Calculated properties

Compound, Symmetry, System, Functional, Mean distance to the nearest neighbour [Å], Distance between the film's outermost nuclei [Å], Shortest distance between two atoms [Å]
Zr-Ru-Rh compound Zr3RuRh2, P-3m1, "(10-10) slab, 8.0-Å-thick slab", r2SCAN, 2.678, 6.548, 2.597
Co-Cu-Al compound CoCuAl, P2_1/m, "(100) slab, 15.4-Å-thick slab", r2SCAN, 2.461, 14.30, 2.418
Pt-Au compound Pt3Au, Pmmm, "(110) slab, 11.4-Å-thick slab", r2SCAN, 2.761, 9.577, 2.725
Bi2Sb2Te3, R-3m, "(11-20) slab, 6.6-Å-thick slab", r2SCAN, 2.920, 4.499, 2.834
Ca-Mg-Rh compound Ca8Mg2Rh, C2/m, "(001) slab, 13.4-Å-thick slab", r2SCAN, 3.100, 11.99, 2.733
Ba2VO4, I4/mmm, "(001) surface, 6.6 Å film", r2SCAN, 2.154, 3.731, 1.865
magnesium silver gallium sulfide (Mg2AgGaS4), I-42m, "(100) slab, 5.7-Å-thick slab", r2SCAN, 2.279, 5.929, 2.178
Zr-Ta-Ga compound ZrTa3Ga2, Fmm2, "(110) slab, 6.7-Å-thick slab", r2SCAN, 2.686, 5.016, 2.606
Mg-In compound MgIn2, C2/c, "(001) slab, 20.6-Å-thick slab", r2SCAN, 3.165, 18.51, 3.119
Cu2SiO3, Cmc2_1, "(110) slab, 4.7-Å-thick slab", HSE06, 1.703, 3.990, 1.580
Co-In compound CoIn2, I4/mcm, "(101) slab, 10.5-Å-thick slab", PBEsol, 2.568, 8.978, 2.504
Nb-Ni-Al compound NbNi2Al3, P4/mmm, "(110) slab, 6.0-Å-thick slab", r2SCAN, 2.493, 4.310, 2.378